{"compound": "pyrochlore Y2Hf2O7", "space_group": "Fd-3m", "system": "-1% uniaxial strain along [110]", "method": "GGA-PBE", "remark": "doubtful: the differences between the cells may be largely numerical noise or rounding", "mean electron mass [electron masses]": 0.64}
{"compound": "HgCr2S4", "space_group": "Fd-3m, #227", "method": "GGA-PBEsol", "energy of formation [eV per atom]": -0.59}
{"compound": "CaSrZr2O6", "space_group": "Cmmm, #65", "method": "HSE06@PBE", "computed smallest direct gap [eV]": 5.267}
{"compound": "Sr5Sb3O12", "space_group": "P-1, #2", "system": "uniaxial strain ∥ [010]: +1.6%", "method": "MACE-MPA-0 (machine-learned potential)", "energy relative to the unstrained cell [meV/atom]": 1.531, "uniaxial stress, positive in tension [GPa]": 2.093}